Calculated properties

cubic PaCsO$_3$ in Pm$\bar{3}$m | hybrid DFT (HSE06) | computed band-gap energy 4.78 eV
cubic GaSc in Pm$\bar{3}$m | DFT (r2SCAN) | energy relative to the most stable decomposition products 52 meV atom⁻¹
Li15Sb2As3 in P63/mmc | r2SCANh | formation energy per atom -0.80 eV/atom
tetragonal TiLaBaKO$_5$ in P4/n | DFT (r2SCAN) | net spin moment 0.00 μ_B/atom
Dy5S7 in C2/m | DFT (r2SCAN) | V/N 22.7 Å^3/atom
orthorhombic Cs$_3$N$_5$O$_4$ in Imm2 | hybrid DFT (HSE06) | computed band-gap energy 4.41 eV
RbNaCu2O4 in P-1 | r2SCAN+rVV10 | V/N 14.6 Å^3/atom
monoclinic Rh$_2$CoTe$_4$ in C2/m | DFT (PBE) | net spin moment 0.19 μ_B/atom
Mg2SeI2 in P-3m1 | r2SCAN+rVV10 | V/N 28.2 Å^3/atom
hexagonal TaCrN$_2$ in P6$_3$/mmc | DFT (r2SCAN) | density ρ 10.95 g/cm^3 | energy relative to the most stable decomposition products 59 meV atom⁻¹ | E$_{coh}$ 6.31 eV/atom | density of states at the Fermi energy 0.07 per eV per atom
monoclinic AuBa$_2$P$_2$ in C2/m | DFT (PBE) | density ρ 5.86 g/cm^3 | energy relative to the most stable decomposition products 58 meV atom⁻¹ | E$_{coh}$ 3.67 eV/atom | density of states at the Fermi energy 0.13 per eV per atom
AgMnF3 in I4/mcm, start: r²SCAN | DFT (r2SCAN) | r2SCAN mean-field band gap underlying one-shot GW 0.57 eV
cubic FePCl$_8$ in F$\bar{4}$3m | DFT (PBE) | V/N 36.2 Å^3/atom
Cs7Ag3Sn4 in P-43m | DFT (PBE) | formation energy per atom -0.05 eV/atom
triclinic K$_3$BO$_3$ in P$\bar{1}$ | DFT (PBE) | formation energy per atom -1.89 eV/atom
V5Be2B4 in Immm | DFT (r2SCAN) | density ρ 5.11 g/cm^3 | energy relative to the most stable decomposition products 117 meV atom⁻¹ | E$_{coh}$ 5.68 eV/atom | density of states at the Fermi energy 0.43 per eV per atom
RaBaI3 in Cmc21 | r2SCAN+rVV10 | V/N 45.9 Å^3/atom
ZnTi$_2$C MAX phase | DFT (r2SCAN) | shear modulus of elasticity 75 GPa | modulus of elasticity 190 GPa
orthorhombic Ni$_2$Cs$_3$O$_5$ in Cmmm | DFT (r2SCAN) (remark: the magnetic order is undecided) | maximum on-site magnetic moment 0.78 Bohr magnetons | μ_0M_s 0.14 T | Fermi-level spin polarization magnitude 100 % | energy advantage of parallel spin alignment over the best alternative arrangement 2 meV per magnetic atom
half-Heusler YNiBi in F-43m | DFT (r2SCAN) | V/N 22.4 Å^3/atom
CaLuCuFeO5 in Pmmm | r2SCAN+U | density ρ 6.48 g/cm^3 | energy relative to the most stable decomposition products 260 meV atom⁻¹
rhombohedral PtLa$_2$I$_2$ in R$\bar{3}$m | r2SCAN+rVV10 | density ρ 6.86 g/cm^3 | E$_{coh}$ 4.99 eV/atom | density of states at the Fermi energy 0.219 per eV per atom
monoclinic Ni$_2$KP$_2$ in C2/m | r2SCAN+rVV10 | formation energy per atom -0.58 eV/atom
tetragonal GaLaN$_2$ in I$\bar{4}$2d | HSEsol | net spin moment 0.00 μ_B/atom